{"compound": "Ga₂Zn₂LaCa₂", "space_group": "R3̄m", "system": "neutral Ga(Zn) center, supercell size: 28 atoms, reference: pure elements", "method": "r²SCAN+SOC", "remark": "doubtful: it includes the strain energy of another functional's geometry", "defect formation enthalpy ΔH_f [eV]": -0.40}
{"compound": "Ni₃Co₄FeB₄", "space_group": "Amm2", "method": "PBEsol", "remark": "doubtful", "length of lattice vector a [Å]": 7.049, "lattice constant b [Å]": 4.153, "lattice constant c [Å]": 6.935}
{"compound": "Ir₆WMn", "space_group": "P6̄m2", "method": "PBEsol", "remark": "not the ground state", "bulk modulus B_0 [GPa]": 350}
{"compound": "Mo₄W₃Ta", "space_group": "P2/m", "method": "HSE06", "V/N [Å^3/atom]": 15.8}
{"compound": "SnGe₄S₂Se₃", "space_group": "R3m", "method": "MACE-MPA-0 (machine-learned potential)", "lowest zone-centre optic mode frequency (negative when imaginary) [cm⁻¹]": 37.50}
{"compound": "VO (vanadium monoxide)", "space_group": "R3̄m", "system": "(112̄0) face, 6.6 Å thick", "method": "HSE06", "WF [eV]": 3.80}
{"compound": "FeK₂GeTe₄", "space_group": "I4̄2m", "method": "PBEsol", "maximum spin magnetic moment on a single atom [μ_B]": 3.240}
{"compound": "Ga5As4Sb", "space_group": "I-4", "system": "(100) surface, 9.1 Å film", "method": "sX-LDA", "ionisation energy [eV]": 4.95}
{"compound": "UBN", "space_group": "Cmcm", "method": "HSE06", "calculated bandgap energy [eV]": 0.00}
{"compound": "IrRu₉", "space_group": "P6̄m2", "system": "Au(Ru) center (site 3 of 5), with 11.1% gold", "method": "LDA", "remark": "doubtful: the average over energy may be far from the value at the Fermi level itself, and can even change the other way", "DOS within ~0.4 eV of E_F [states/eV per atom]": 0.851}
{"compound": "In₂RhY₆", "space_group": "P6̄2m", "system": "neutral Y(In) center, supercell size: 27 atoms, reference: pure elements", "method": "PET-OMAD-S (machine-learned potential)", "defect formation enthalpy ΔH_f [eV]": 1.42}
{"compound": "Rh₂LaSrN₂", "space_group": "P4̄m2", "system": "neutral V(N) center, supercell size: 24 atoms, reference: pure elements", "method": "PBEsol", "remark": "doubtful", "defect formation enthalpy ΔH_f [eV]": 3.16}